Calculated properties

BEEF-vdW run on LiAuSe in No. 63 (remark: doubtful: it relaxed to a cell whose proportions differ from the given one's by over 8%) finished: mean electron mass = 0.33 electron masses
mTASK run on AgCN in R3m, +1% biaxial strain in the (11-20) plane, other dimensions held finished: mean electron mass = 0.75 electron masses
mTASK run on Pb3CdSSe3 in No. 44, +1% uniaxial strain along [100] finished: mean electron mass = 0.36 electron masses
rVV10 run on C4H12I4N2 in No. 2, at 3 GPa (remark: doubtful) finished: mean electron mass = 1.05 electron masses
TASK run on Sr2MgS3 in P-3m1 finished: mean electron mass = 0.44 electron masses
DFT (LDA) run on C3Cl3N3 in No. 15, at 8 GPa finished: mean electron mass = 2.30 electron masses
SCAN run on TiGeO4 in No. 115, on the lattice of HfGeO4 finished: mean electron mass = 0.33 electron masses
DFT-r2SCAN run on Ga2Al3BAs6 in No. 8, +1.2% biaxial strain in the (010) plane finished: mean electron mass = 0.18 electron masses
DFT (LDA) run on K2Ca2SbBi in No. 99 (remark: doubtful) finished: mean electron mass = 0.20 electron masses
DFT-r2SCAN run on MgCd2HgSe4 in No. 156 finished: mean electron mass = 0.09 electron masses
DFT (LDA) run on Mg3TeSe2 in Immm (remark: doubtful) finished: mean electron mass = 0.24 electron masses
DFT-r2SCAN run on CsNa2Cl3 in P-3m1 finished: mean electron mass = 0.47 electron masses
DFT-PBEsol run on Fe4Sb4Se3S in No. 1, at 10 GPa finished: mean electron mass = 0.81 electron masses
r²SCAN+D3(BJ) run on C4H10N2O4 in No. 14 (remark: doubtful) finished: mean electron mass = 3.86 electron masses
rVV10 run on C6H9N3S2 in No. 4, -1.5% biaxial strain in the (001) plane finished: mean electron mass = 1.94 electron masses
mBJ run on Cs2CdSbH in No. 11 finished: mean electron mass = 0.31 electron masses
rev-vdW-DF2 run on WOBr2I2 in No. 1 finished: mean electron mass = 0.41 electron masses
DFT-r2SCAN run on Ga2AlAsN2 in No. 20 finished: mean electron mass = 0.15 electron masses
PBEsol+D3 run on C25H23NS in C2 (remark: doubtful) finished: mean electron mass = 2.96 electron masses
rVV10 run on CS2 in No. 60, at 2 GPa finished: mean electron mass = 0.98 electron masses
HISS+SOC run on C30H20OTe in No. 2 (remark: doubtful) finished: mean electron mass = 5.60 electron masses
DFT-HSE06 run on NaNbS2 in No. 187, -1% biaxial strain in the (0001) plane finished: mean electron mass = 0.49 electron masses
HSE06+D3(BJ) run on C8H10P2 in No. 14 (remark: doubtful) finished: mean electron mass = 1.73 electron masses
DFT-r2SCAN run on PbIn2SnO6 in No. 148 finished: mean electron mass = 0.30 electron masses